Calculated properties

With HSE, we obtain for yttrium oxide carbodiimide [Immm] a computed band gap of 4.95 eV. With r2SCAN+rVV10, we obtain for SrAl2F8 [Cmmm] a volume of 13.8 Å³ per atom. Calculations on NiIr$_{2}$O$_{5}$ [Cmcm] with r2SCAN+U (remark: the magnetic order is undecided) yield a magnetic moment of 0.00 μB per atom. With r2SCAN+rVV10, we obtain for Y$_{2}$TaS$_{5}$ [Pnma] (remark: the magnetic order is undecided) a largest atomic moment of 0.50 μB, a magnetisation of 0.07 T, a size of the spin polarisation at Fermi level of 96 % and a lead of parallel spins over the best other order of 2 meV per magnetic atom.